Calculated properties

SrZnOTe [P63mc] by DFT-r2SCAN -> theoretical density 5.26 g cm⁻³, formation energy ΔEcp relative to the most competing phases 25 meV/atom, cohesive energy Ec 3.89 eV atom⁻¹